NH₃-mediated hydrolytic cleavage of the Si–Si bond of the silicon model cluster SiH₂F-SiH₃ in water (with 3 extra explicit water molecules and 1 M etchant, via an associative route) was studied in DLPNO-CCSD(T)/CBS//B3LYP-D4 plus ωB97M-V/SMD solvation (remark: this method missed its lab check; the change with temperature is unreliable), where its log10 of the Eyring rate per bond in s⁻¹ (80 °C, 1 mol/L of etchant) equals 3.2.
the splitting of the Si–Si linkage of SiF₃-SiF₃ (a cluster representing silicon) by HF dissolved in water (with 3 extra explicit water molecules and 1 M etchant, via an associative route) was studied in PBE0-D3(BJ)/SMD//B3LYP-D4 (remark: this method missed its lab check; the change with temperature is unreliable; rough, as its top isn't a saddle), where its log10 of the Eyring rate per bond in s⁻¹ (80 °C, 1 mol/L of etchant) equals 1.9.
Within DLPNO-CCSD(T)/CBS//B3LYP-D4 plus ωB97M-V/SMD solvation, the neutral aqueous hydrolysis of Si(OH)₃-F at the Si–F bond (pure water, 2 explicit water molecules added, via the associative pathway) (remark: this method missed its lab check; the change with temperature is unreliable) is found to have a log10 of the Eyring rate per bond in s⁻¹ (80 °C, in pure water) of -2.2 and a log10 of the Eyring rate per bond in s⁻¹ (160 °C, in pure water) of -1.2.
the aqueous cleavage of the Si-N bond of Si(NHSiH3)2(NH2)-NHSiH3 (a cluster model of silicon nitride) by HF with H3PO4 (3 further explicit waters, etchant at 1 mol/L, its parts already together, associative path) was studied in PBE0-D3(BJ)/SMD//B3LYP-D4 (remark: this method missed its lab check; the change with temperature is unreliable; ωB97M-V's Si-N barriers are far below those from measured etch rates), where its log10 of the Eyring rate per bond in s⁻¹ (80 °C, 1 mol/L of preassociated etchant) equals 6.7 and its log10 of the Eyring rate per bond in s⁻¹ (160 °C, 1 mol/L of preassociated etchant) equals 6.7.